Simulation summary

compound; system; functional; remark; result
CO₂* on Co/Si-terminated CoSi₂(110); -; optB88-vdW//rev-vdW-DF2; the same calculation in rev-vdW-DF2 missed its lab check on binding energies; "harmonic free energy of adsorption at 10 Pa and 200 °C 0.57 eV; harmonic free energy of adsorption at 10 Pa and 300 °C 0.83 eV; harmonic free energy of adsorption at 10 Pa and 400 °C 1.08 eV"
bare tungsten(110); "reaction Hf(NMe2)4 → C8H23HfN4* + H* (by C-H scission; Hf(NMe2)4 = tetrakis(dimethylamido)hafnium) at a full inhibitor layer of acetylacetone (enol) (bound by Hacac → C5H7O2* + ½ H2; 2.7 per nm²), at a gas pressure of 10 Pa, in a 1.48 nm² simulation cell"; transition-state theory on r2SCAN+rVV10; "not checked against measurements; a product has no bond to the surface, and might desorb; an unconfirmed saddle; assumes that the H is carried off; with estimated vibrations"; "log10(r_net / s⁻¹) per site at 150 °C, competing reactions neglected -17.2; log10(r_net / s⁻¹) per site at 250 °C, competing reactions neglected -15.3; log10(r_net / s⁻¹) per site at 350 °C, competing reactions neglected -13.9"
rearranged OH-terminated amorphous Al₂O₃ after adsorption of 5.4 HCl/nm²; reaction HCl(g) → HCl(surface, split or whole), 1.11 nm² slab cell; RPBE//r2SCAN+rVV10; "not checked against measurements; a rebuilt layer, which a real surface needn't reach; one patch of a glass that a learned potential made"; "mean ΔE_rxn from zero up to this coverage -0.49 eV; mean reaction energy between 3.6 nm⁻² and this coverage -0.23 eV"
PH₃ bound to hydroxylated bixbyite-phase In₂O₃(111), areal density of bridging OH 3.4/nm²; adsorbed as the whole molecule, 0.56 per square nanometre; r2SCAN+rVV10; -; "q_ads (Bader, net) 0.11 e; adsorption-induced vacuum level shift -0.20 eV"